Calculated properties

CaMnF6 (P312), Sr substituting for Ca, 1 in 6 | vdW-DF | net spin moment of the cell: 18 μB | largest spin moment on one atom: 2.658 μB
post-perovskite sodium trifluorozincate, V_F^× center (site 2 of 2), 30-atom host supercell | DFT-r2SCAN | net spin moment of the cell: 1 μB | largest spin moment on one atom: 0.143 μB
rhombohedral MgZn2WO6 (#146), Cu_Zn center (3-fold site), substituted fraction x = 1/8 | optB86b-vdW | net spin moment of the cell: 1.002 μB | largest spin moment on one atom: 0.589 μB
orthorhombic zinc titanium nitride (#33), In_Ti center, substituted fraction x = 1/8 | DFT (LDA) (remark: doubtful) | net spin moment of the cell: 0.003 μB | largest spin moment on one atom: 0.001 μB
Ga3BP4 (P-4m2), Sn substituting for Ga (site 2 of 2), 1 in 12 | DFT-r2SCAN (remark: doubtful: the moment doesn't fit the electron count, so bands are partly filled on this k-mesh) | net spin moment of the cell: 0.554 μB | largest spin moment on one atom: 0.074 μB
orthorhombic strontium hafnium oxide (#63), In_Sr center (4-fold site), substituted fraction x = 1/8 | DFT-r2SCAN | net spin moment of the cell: 1 μB | largest spin moment on one atom: 0.264 μB
orthorhombic ordered GaP0.25As0.25Sb0.5 (#25), Ga_P^× center, 32-atom host supercell | r²SCAN+D3(BJ) (remark: doubtful) | net spin moment of the cell: 0.296 μB | largest spin moment on one atom: 0.040 μB
monoclinic lutetium vanadate (#15), Y_V center, substituted fraction x = 1/4 | DFT-r2SCAN | net spin moment of the cell: 2 μB | largest spin moment on one atom: 0.608 μB
KNaHg2Br6 (R-3), neutral Br vacancy, 40-atom cell | PBEsol+SOC | net spin moment of the cell: 0.998 μB | largest spin moment on one atom: 0.327 μB | largest orbital moment on one atom, in size: 0.008 μB
stannite Cu2HgSiTe4 (I-42m), Cl substituting for Te, 1 in 16 | WC (remark: doubtful: the moment doesn't fit the electron count, so bands are partly filled on this k-mesh) | net spin moment of the cell: 0.843 μB | largest spin moment on one atom: 0.340 μB
KNbO3 (Amm2), Ir substituting for Nb, 1 in 6 | DFT-PBEsol | net spin moment of the cell: 2 μB | largest spin moment on one atom: 0.812 μB
chalcopyrite AgAlSe2 (I-42d), Sb substituting for Se, 1 in 16 | DFT-r2SCAN | net spin moment of the cell: 1 μB | largest spin moment on one atom: 0.263 μB
orthorhombic Ca2Bi2O7 (#74), Ti_Bi center (site 2 of 2), substituted fraction x = 1/8 | DFT-r2SCAN (remark: doubtful) | net spin moment of the cell: 1 μB
trigonal ordered ZrSnS1.5Se2.5 (#156), V_Se^× center (site 5 of 5), 36-atom host supercell | rVV10 (remark: doubtful: the moment doesn't fit the electron count, so bands are partly filled on this k-mesh) | net spin moment of the cell: 0.922 μB | largest spin moment on one atom: 0.157 μB
rhombohedral Cs2NaVF6 (#166), Vac_F^× center (site 1 of 2), 40-atom host supercell | DFT-PBEsol | net spin moment of the cell: 9 μB | largest spin moment on one atom: 1.923 μB
orthorhombic dimagnesium silicate (#36), Ru_Si center, substituted fraction x = 1/6 | DFT-PBEsol | net spin moment of the cell: 2 μB
rhombohedral BeCdZn2S4 (#160), P_S center (next to 1 Be and 3 Zn), substituted fraction x = 1/16 | DFT-r2SCAN (remark: doubtful: the moment doesn't fit the electron count, so bands are partly filled on this k-mesh) | net spin moment of the cell: 0.778 μB | largest spin moment on one atom: 0.185 μB
CrIr3 (Pm-3m), Ge substituting for Cr, 1 in 8 | DFT-HSE06 (remark: doubtful) | net spin moment of the cell: 9.616 μB
tetragonal Ga3Al3P4As2 (#115), Hg_Ga center (next to 4 As), substituted fraction x = 1/12 | DFT-HSE06 (remark: doubtful) | net spin moment of the cell: 1 μB
orthorhombic magnesium tetraboride (#62), Fe_B center (6-fold site), substituted fraction x = 1/32 | AM05 (remark: doubtful: the moment doesn't fit the electron count, so bands are partly filled on this k-mesh) | net spin moment of the cell: 0.503 μB | largest spin moment on one atom: 0.250 μB
alpha-Ga2O3 (R-3c), Pd substituting for Ga, 1 in 16 | DFT-PBEsol | net spin moment of the cell: 1 μB | largest spin moment on one atom: 0.540 μB
stannite copper cadmium tin selenide, Mn_Cu center, 25% Mn doping | DFT-r2SCAN (remark: doubtful: the moment doesn't fit the electron count, so bands are partly filled on this k-mesh) | net spin moment of the cell: 4.377 μB | largest spin moment on one atom: 4.352 μB
tetragonal Fr4TiSe4 (#121), V_Fr^× center, 36-atom host supercell | DFT-r2SCAN | net spin moment of the cell: 0.982 μB | largest spin moment on one atom: 0.119 μB
HgCrF6 (R-3), Zn substituting for Hg, 1 in 4 | r²SCAN+rVV10 | net spin moment of the cell: 8 μB | largest spin moment on one atom: 1.721 μB
FrCdCl3 (Pm-3m), Li substituting for Cd, 1 in 8 | DFT-HSE06 (remark: doubtful) | net spin moment of the cell: 1 μB
H2CoSO5 (C2/c), N substituting for O (next to 1 H and 1 S), 10% N | MS2 | net spin moment of the cell: 7 μB | largest spin moment on one atom: 2.931 μB
monoclinic K2Li2PbO4 (#12), V_Li^× center, 27-atom host supercell | HLE17 | net spin moment of the cell: 1 μB | largest spin moment on one atom: 0.734 μB
WOCl4 (I4), V substituting for W, 1 in 5 | MS0 | net spin moment of the cell: 1 μB | largest spin moment on one atom: 0.203 μB
monoclinic In2TiF6 (#12), O_F center (site 1 of 2), substituted fraction x = 1/18 | DFT-r2SCAN | net spin moment of the cell: 1 μB | largest spin moment on one atom: 0.266 μB
Ga3Al4N7 (Cm), Fe substituting for Ga (site 3 of 3), 1 in 6 | r²SCAN+rVV10 | net spin moment of the cell: 5 μB | largest spin moment on one atom: 3.711 μB
rhombohedral AuCoS2 (#166), Mn_Co center, substituted fraction x = 1/7 | PBEsol+SOC (remark: doubtful: the moment doesn't fit the electron count, so bands are partly filled on this k-mesh) | net spin moment of the cell: 3.53 μB | largest spin moment on one atom: 3.155 μB | largest orbital moment on one atom, in size: 0.016 μB
cubic magnesium fluorozirconate, Lu_Zr center, substituted fraction x = 1/4 | DFT-r2SCAN | net spin moment of the cell: 1 μB | largest spin moment on one atom: 0.207 μB